When free-standing 2H-WSe2 monolayer with Ni at the Se site is calculated with dielectric-dependent range-separated hybrid r2SCAN (remark: such values missed their lab check), the (0/1+) donor level above the valence band is 0.12 eV, the (0/1+) donor level below the conduction band is 2.45 eV, the (+1/0) charge transition level relative to the vacuum level is -5.64 eV, the (1-/0) acceptor level above the valence band is 2.05 eV, the (1-/0) acceptor level below the conduction band is 0.53 eV and the (0/-1) charge transition level relative to the vacuum level is -3.72 eV.